{"compound": "oxygen vacancy in amorphous InGaZnO₄ (cooling rate 3 K/ps)", "system": "model 2 (168 atoms/cell)", "method": "HISS + transition-state theory with r2SCAN prefactors", "remark": "a learned potential made the glass; not checked against measurements; corrected for the glass's own relaxation", "lg(D / cm² s⁻¹) at 100 °C, Fermi level at EC, with trapping at charge 0": -23.8}
{"compound": "interstitial H in amorphous Ga-Zn oxide (Ga:Zn = 2:1)", "system": "168-atom sample no. 7", "method": "HSE06 (relaxed in HSE06) + transition-state theory with r2SCAN prefactors", "remark": "a learned potential made the glass; the activation energy is too high, to judge by measurements", "log10 of the defect diffusivity in cm²/s, charge +1, 100 °C": -15.6, "log10 of the defect diffusivity in cm²/s, charge +1, 200 °C": -12.9, "log10 of the defect diffusivity in cm²/s, charge +1, 300 °C": -11.1, "log10 of the defect diffusivity in cm²/s, charge +1, 400 °C": -9.8}
{"compound": "a-In-Ga-Zn-O (In:Ga:Zn = 10:1:1) containing an H_i defect", "system": "sample average", "method": "r2SCAN + transition-state theory", "remark": "a learned potential made the glass; the activation energy is too high, to judge by measurements", "lg(D / cm² s⁻¹) at 100 °C, Fermi level at EC, with trapping at charge -1": -18.3, "lg(D / cm² s⁻¹) at 200 °C, Fermi level at EC, with trapping at charge -1": -14.7, "lg(D / cm² s⁻¹) at 300 °C, Fermi level at EC, with trapping at charge -1": -12.4, "lg(D / cm² s⁻¹) at 400 °C, Fermi level at EC, with trapping at charge -1": -10.8}
{"compound": "interstitial H in amorphous In-Ga-Zn oxide (In:Ga:Zn = 5:1:3)", "system": "168-atom sample no. 2", "method": "DD-PBE0 + transition-state theory with r2SCAN prefactors", "remark": "a learned potential made the glass; the activation energy is too high, to judge by measurements", "log10 of the defect diffusivity in cm²/s, charge +1, 100 °C": -21.6}